Calculations on Si2N2O (Cmc21) with HSEsol yield a calculated band gap of 6.5 eV.
Calculations on Ta$_{3}$Co$_{2}$RbO$_{10}$ (P4/mmm, No. 123) with PBE+U yield a volume of 15 Å³/atom.
With PW91, we obtain for ZrW2 (Fd-3m) (remark: without LO-TO splitting) a highest zone-center phonon frequency of 253 cm-1.
Calculations on MoHfN$_{2}$ (P$\bar{3}$m1, No. 164) with DFT-PBEsol (remark: doubtful) yield a density of states within about 0.2 eV of the Fermi level of 0.265 states/eV per atom.
With PW91+SOC, we obtain for ZnPdTaZr (P4mm, No. 99) a calculated band gap of 0.0 eV.
Calculations on BiSe$_{3}$ (P4/mmm, No. 123) with DFT (LDA) (remark: doubtful) yield a density of states within about 0.2 eV of the Fermi level of 0.619 states/eV per atom and a mean Fermi velocity of 9.118 10⁵ m/s.
With SevenNet-l3i5 (machine-learned potential), we obtain for ReScSr$_{2}$O$_{6}$ (Fm$\bar{3}$m, No. 225) ((001) biaxial strain, ε = +2.25%) an energy relative to the unstrained cell of 12.01 meV/atom and a mean in-plane stress, positive in tension of 6.247 GPa.
With DFT-PBEsol, we obtain for LiSe (P6$_{3}$/mmc, No. 194) a volume of 19 Å³/atom.